With HSE06, we obtain for niobium replacing zirconium (NbZr) in ZrLi2K2Te4 [C222] (1 out of 4) a computed ε(lowest unoccupied) − ε(highest occupied) of 1.290 eV, a net spin magnetisation per cell of 1 Bohr magnetons and a maximum atom-resolved spin moment of 0.735 Bohr magnetons. Calculations on tin replacing arsenic (SnAs) in AsP3 [Cm] (1 out of 12) with r2SCAN+D3(BJ) yield a computed ε(lowest unoccupied) − ε(highest occupied) of 0.000 eV.